| compound | space group | case | functional | surface energy [J/m2] |
|---|---|---|---|---|
| HfZr2N4 | Fd-3m | (110) surface | DFT-r2SCAN | 1.94 |
| CaCd₂(O₂)₃ | Pbca, no. 61 | (010) surface plane | DFT-r2SCAN | 0.69 |
| tr3-calcium disilicide | - | (10-14) surface plane | r2SCAN+rVV10 | 1.06 |
| Sb₄B₃N₃Te₃ | P3, no. 143 | (0001) surface plane | r2SCAN+rVV10 | 0.13 |
| Ge₃AsP | C2/m, no. 12 | (10-1) surface plane | DFT-r2SCAN | 0.70 |
| Mn₂GeN₃ | Cmc2₁, no. 36 | (310) surface plane | DFT-r2SCAN | 1.39 |
| Fe₂CoRh | Pmma, no. 51 | (001) surface plane | DFT-r2SCAN | 2.12 |
| Ag₂AuTaTe₄ | P-42m, no. 111 | (110) surface plane | r2SCAN+rVV10 | 0.52 |